{"formula": "a-ZrO2/largely disordered Cd3Hf interface, with 4.5 O/nm² at the interface", "xc": "r2SCAN", "remark": "a learned potential made the glass", "metal work function after separation from the dielectric [eV]": 4.874}
{"formula": "a-ZrO2/crystalline TaZrN2 interface, with 7 O/nm² at the interface", "xc": "r2SCAN", "remark": "a learned potential made the glass", "metal work function after separation from the dielectric [eV]": 5.320}
{"formula": "a-Al2O3/crystalline IrNi interface, with 4.5 O/nm² at the interface", "xc": "r2SCAN", "remark": "a learned potential made the glass", "metal work function after separation from the dielectric [eV]": 5.904, "work of adhesion W_ad for rigid separation [J/m2]": 1.382}
{"formula": "a-HfO2/crystalline Mo3Ir interface, with 4.5 O/nm² at the interface", "xc": "r2SCAN", "remark": "a learned potential made the glass", "metal work function after separation from the dielectric [eV]": 5.197, "work of adhesion W_ad for rigid separation [J/m2]": 2.530}
{"formula": "a-Al2O3/crystalline Mo3Pb interface, with 2 O/nm² at the interface", "xc": "r2SCAN", "remark": "a learned potential made the glass", "metal work function after separation from the dielectric [eV]": 4.423, "work of adhesion W_ad for rigid separation [J/m2]": 1.506}
{"formula": "a-ZrO2/crystalline Ag3Os interface, with 2 O/nm² at the interface", "xc": "r2SCAN", "remark": "a learned potential made the glass", "metal work function after separation from the dielectric [eV]": 5.290, "work of adhesion W_ad for rigid separation [J/m2]": 2.121}
{"formula": "a-HfO2/crystalline TaZrN2 interface, with 4.5 O/nm² at the interface", "xc": "r2SCAN", "remark": "a learned potential made the glass", "metal work function after separation from the dielectric [eV]": 5.623}
{"formula": "a-ZrO2/Cu3Lu interface", "xc": "r2SCAN", "remark": "a learned potential made the glass", "metal work function after separation from the dielectric [eV]": 3.274, "work of adhesion W_ad for rigid separation [J/m2]": 2.815}
{"formula": "crystalline Ni3Ir on amorphous ZrO2 with 7 O/nm² between them", "xc": "r2SCAN", "remark": "a learned potential made the glass", "metal work function after separation from the dielectric [eV]": 6.291, "work of adhesion W_ad for rigid separation [J/m2]": 1.952}
{"formula": "a-HfSiO4/crystalline HfN interface, with 4.5 O/nm² at the interface", "xc": "r2SCAN", "remark": "a learned potential made the glass", "metal work function after separation from the dielectric [eV]": 4.722}
{"formula": "a-Al2O3/crystalline MoTi interface, with 7 O/nm² at the interface", "xc": "r2SCAN", "remark": "a learned potential made the glass", "metal work function after separation from the dielectric [eV]": 4.802, "work of adhesion W_ad for rigid separation [J/m2]": 2.374}
{"formula": "a-HfO2/largely disordered TlW interface, with 2 O/nm² at the interface", "xc": "r2SCAN", "remark": "a learned potential made the glass", "metal work function after separation from the dielectric [eV]": 4.433, "work of adhesion W_ad for rigid separation [J/m2]": 1.957}
{"formula": "a-ZrO2/crystalline Ta3Pd interface", "xc": "r2SCAN", "remark": "a learned potential made the glass", "metal work function after separation from the dielectric [eV]": 4.406, "work of adhesion W_ad for rigid separation [J/m2]": 3.570}
{"formula": "a-ZrO2/largely disordered Al3Ru interface, with 2 O/nm² at the interface", "xc": "r2SCAN", "remark": "a learned potential made the glass", "metal work function after separation from the dielectric [eV]": 4.552, "work of adhesion W_ad for rigid separation [J/m2]": 3.463}
{"formula": "a-ZrO2/crystalline TiC interface, with 2 O/nm² at the interface", "xc": "r2SCAN", "remark": "a learned potential made the glass", "metal work function after separation from the dielectric [eV]": 4.663, "work of adhesion W_ad for rigid separation [J/m2]": 4.680}
{"formula": "a-Al2O3/Zr3Lu interface", "xc": "r2SCAN", "remark": "a learned potential made the glass", "metal work function after separation from the dielectric [eV]": 3.141, "work of adhesion W_ad for rigid separation [J/m2]": 4.017}